Relaxed structures from a DFT study of the aqueous cleavage of the Si-O bond of Si(NH2)3-OSiH3 (a cluster model of silicon oxynitride) by HO2⁻ (keeping its O-O bond); 3 further explicit waters

They can include metastable forms and fragments. Learned potentials proposed many of the starting structures.

The reactants' complex (16 H, 3 N, 6 O and 2 Si atoms, charge -1, singlet), relaxed in B3LYP-D4 in a continuum of water:
27
pbc="F F F"
N 0.035 -1.604 0.56
Si -1.367 -0.69 0.098
N -0.929 0.918 0.479
N -2.896 -0.976 0.805
O -1.581 -1.067 -1.493
Si -0.836 -1.22 -2.948
O 2.171 -0.241 -0.712
O 2.002 1.086 -0.109
O -0.087 0.891 3.251
O 2.551 0.694 2.378
O 1.176 2.554 -2.104
H 0.059 -2.582 0.271
H 0.31 -1.551 1.542
H 0.032 1.195 0.232
H -1.593 1.671 0.307
H -3.037 -0.774 1.793
H -3.443 -1.787 0.523
H -0.287 0.086 -3.387
H -1.845 -1.683 -3.931
H 0.266 -2.21 -2.87
H 3.157 1.394 2.66
H 0.875 0.836 3.042
H -0.499 0.93 2.356
H 1.447 -0.77 -0.281
H 2.368 0.876 1.385
H 1.49 1.977 -1.332
H 0.46 2.048 -2.514

The products' complex (16 H, 3 N, 6 O and 2 Si atoms, charge -1, singlet), relaxed in B3LYP-D4 in a continuum of water:
27
pbc="F F F"
N 1.678 -2.326 0.722
Si 0.666 -0.627 0.624
N -0.412 0.97 0.516
N 1.201 -0.222 2.219
O -0.098 1.119 -2.265
Si 0.129 2.468 -3.106
O -0.676 -1.644 0.448
O -2.032 -1.108 0.652
O 1.508 -0.27 -0.76
O -2.404 -0.306 -1.92
O -1.593 -0.909 3.279
H 2.691 -2.169 0.724
H 1.455 -2.885 1.551
H -0.443 1.285 -0.475
H -1.368 0.676 0.775
H 1.945 -0.74 2.68
H 1.196 0.742 2.543
H -1.034 2.81 -3.987
H 0.349 3.673 -2.241
H 1.32 2.406 -4.015
H -0.121 1.759 1.097
H -0.639 -0.718 3.185
H 0.995 0.307 -1.412
H 1.477 -2.913 -0.092
H -2.315 -0.604 -0.973
H -1.585 0.226 -2.096
H -1.888 -0.998 2.324

An intermediate (16 H, 3 N, 6 O and 2 Si atoms, charge -1, singlet), relaxed in B3LYP-D4 in a continuum of water:
27
pbc="F F F"
N -1.631 -1.729 0.204
Si 0.335 -1.096 0.509
N 0.491 -1.16 -1.243
N 0.452 -2.403 1.624
O 2.016 -0.651 0.716
Si 2.689 0.703 1.311
O -1.053 1.85 -0.986
O -0.11 1.457 -2.039
O -0.306 0.349 1.07
O -3.074 0.293 -1.496
O 0.153 3.947 0.042
H -1.716 -2.676 -0.177
H -2.143 -1.721 1.09
H 1.443 -1.282 -1.585
H -0.135 -1.753 -1.785
H 1.336 -2.631 2.067
H -0.271 -3.088 1.815
H 2.319 0.964 2.729
H 4.169 0.545 1.259
H 2.35 1.922 0.526
H 0.119 0.514 -1.79
H -0.317 3.146 -0.353
H -0.617 0.955 0.331
H -2.144 -1.097 -0.431
H -2.307 0.938 -1.327
H -3.044 0.108 -2.445
H 0.996 3.595 0.363

An intermediate (16 H, 3 N, 6 O and 2 Si atoms, charge -1, singlet), relaxed in B3LYP-D4 in a continuum of water:
27
pbc="F F F"
N -1.217 -0.441 2.532
Si -0.427 -0.187 0.982
N 0.689 1.156 0.683
N -0.973 -1.142 -0.397
O 0.879 -1.311 1.343
Si 2.261 -1.824 0.668
O -1.771 1.085 0.604
O -3.102 0.508 0.737
O 0.01 -0.201 -2.823
O -1.733 1.923 -2.008
O 2.127 1.218 -1.677
H -1.518 0.383 3.051
H -0.784 -1.103 3.171
H 1.485 1.165 1.321
H 0.275 2.088 0.697
H -0.756 -2.136 -0.353
H -1.957 -1.035 -0.638
H 3.349 -0.812 0.783
H 2.721 -3.056 1.363
H 2.107 -2.147 -0.778
H -2.977 -0.063 1.528
H -0.301 -0.587 -1.952
H 0.825 0.286 -2.569
H -1.761 1.642 -1.059
H -1.161 1.245 -2.425
H 1.59 1.203 -0.825
H 2.12 2.144 -1.959

An intermediate (16 H, 3 N, 6 O and 2 Si atoms, charge -1, singlet), relaxed in B3LYP-D4 in a continuum of water:
27
pbc="F F F"
N 1.331 -0.565 0.15
Si -0.153 0.169 0.815
N -0.265 1.907 1.095
N -1.469 -0.992 1.099
O -0.775 0.383 -0.896
Si -0.557 1.469 -2.084
O 0.656 -3.147 -0.168
O -0.151 -3.349 1.021
O 0.443 -0.024 2.481
O 2.169 3.083 0.344
O -1.156 -2.126 -2.074
H 2.157 -0.48 0.741
H 1.585 -0.303 -0.802
H -0.985 2.424 0.595
H -0.275 2.192 2.073
H -1.837 -0.992 2.049
H -2.248 -0.966 0.442
H -1.206 2.776 -1.781
H 0.886 1.742 -2.343
H -1.155 0.947 -3.342
H 1.301 2.649 0.586
H -0.733 -2.506 1.042
H 0.677 -0.937 2.699
H 1.009 -2.187 -0.04
H 2.391 2.711 -0.522
H -1.083 -1.226 -1.682
H -0.558 -2.65 -1.498

An intermediate (16 H, 3 N, 6 O and 2 Si atoms, charge -1, singlet), relaxed in B3LYP-D4 in a continuum of water:
27
pbc="F F F"
N 1.454 0.305 -0.633
Si -0.432 -0.329 -0.25
N -0.417 -0.993 -1.975
N 0.213 -1.869 0.512
O -0.263 0.569 1.268
Si -1.348 0.861 2.437
O -0.95 1.356 -0.923
O -0.968 1.438 -2.383
O -2.126 -0.755 0.015
O 2.757 -2.449 -0.082
O 0.383 3.508 -0.133
H 1.759 0.931 0.114
H 2.131 -0.464 -0.678
H 0.467 -1.39 -2.293
H -1.135 -1.701 -2.126
H -0.289 -2.686 0.157
H 0.079 -1.882 1.525
H -2.563 1.582 1.966
H -1.805 -0.373 3.138
H -0.699 1.725 3.463
H -0.763 0.439 -2.565
H 0.747 3.291 0.738
H -2.708 -0.052 -0.3
H 1.518 0.832 -1.507
H 1.785 -2.247 0.197
H 3.28 -2.325 0.723
H -0.105 2.677 -0.409

An intermediate (16 H, 3 N, 6 O and 2 Si atoms, charge -1, singlet), relaxed in B3LYP-D4 in a continuum of water:
27
pbc="F F F"
N -0.686 0.795 1.151
Si 0.333 0.237 -0.463
N 1.307 -0.393 -2.123
N 1.862 0.991 0.184
O 0.755 -1.284 0.319
Si 0.026 -2.729 0.439
O -1.117 -0.633 -1.053
O -2.126 0.184 -1.755
O -0.118 1.699 -1.273
O 1.966 1.947 2.717
O -3.58 0.771 0.223
H -0.447 1.748 1.432
H -1.702 0.767 0.982
H 0.647 -0.764 -2.811
H 1.978 -1.138 -1.92
H 1.895 1.572 1.77
H 2.642 0.333 0.207
H 0.902 -3.602 1.273
H -1.298 -2.68 1.119
H -0.147 -3.426 -0.866
H 1.822 0.365 -2.576
H -3.025 0.511 -0.627
H -1.003 1.48 -1.66
H -0.49 0.192 1.953
H 1.516 1.296 3.275
H 2.168 1.785 -0.381
H -4.078 -0.024 0.461
